rhombohedral Ce3 Li3 Pu1 Se8 (space group R-3m) / r²SCAN+rVV10 / Ce-site μ_spin magnitude (incl. SOC): 0.86 μB / Pu-site μ_spin magnitude (incl. SOC): 4.26 μB / net spin magnetisation including spin-orbit coupling: 6.83 μB per formula unit
tetragonal Mn3 Pd12 Pt1 (space group P4/mmm) / DFT (r2SCAN) / Mn-site μ_spin magnitude (incl. SOC): 4.18 μB / Pd-site μ_spin magnitude (incl. SOC): 0.23 μB / Pt-site μ_spin magnitude (incl. SOC): 0.14 μB / net spin magnetisation including spin-orbit coupling: 15.48 μB per formula unit
triclinic Ba1 F8 Tl2 W1 (space group P-1) / r²SCAN+U / W-site μ_spin magnitude (incl. SOC): 0.89 μB
Hf5MnSn2 (space group I4/mcm) / DFT (r2SCAN) / Mn-site μ_spin magnitude (incl. SOC): 2.44 μB / net spin magnetisation including spin-orbit coupling: 0.54 μB per formula unit
Li2PuMo2O10 (space group P-1) / DFT (r2SCAN) / Pu-site μ_spin magnitude (incl. SOC): 1.52 μB / net spin magnetisation including spin-orbit coupling: 1.87 μB per formula unit
Cs3Sc2ZrTe6 (space group C2/m) / r²SCAN+rVV10 / Zr-site μ_spin magnitude (incl. SOC): 0.33 μB / net spin magnetisation including spin-orbit coupling: 0.84 μB per formula unit
triclinic Ag1 Au1 Br6 K1 (space group P1) / r²SCAN+rVV10 / Ag-site μ_spin magnitude (incl. SOC): 0.28 μB / net spin magnetisation including spin-orbit coupling: 0.99 μB per formula unit
cubic Cu1 Fe4 Hf1 (space group F-43m) / DFT (r2SCAN) / Hf-site μ_spin magnitude (incl. SOC): 0.49 μB / Fe-site μ_spin magnitude (incl. SOC): 2.57 μB / net spin magnetisation including spin-orbit coupling: 9.10 μB per formula unit
TlMgPuBr6 (space group P-31c) / r²SCAN+rVV10 / Pu-site μ_spin magnitude (incl. SOC): 4.64 μB / net spin magnetisation including spin-orbit coupling: 4.86 μB per formula unit
monoclinic In2 Te3 U1 (space group C2/m) / r²SCAN+rVV10 / U-site μ_spin magnitude (incl. SOC): 2.19 μB / net spin magnetisation including spin-orbit coupling: 2.09 μB per formula unit
rhombohedral Li4 Pu3 Se8 U1 (space group R-3m) / DFT (r2SCAN) / U-site μ_spin magnitude (incl. SOC): 2.39 μB / Pu-site μ_spin magnitude (incl. SOC): 4.70 μB / net spin magnetisation including spin-orbit coupling: 17.45 μB per formula unit
CePuP2 (space group R-3m) / DFT (r2SCAN) / Ce-site μ_spin magnitude (incl. SOC): 0.77 μB / Pu-site μ_spin magnitude (incl. SOC): 4.46 μB / net spin magnetisation including spin-orbit coupling: 5.61 μB per formula unit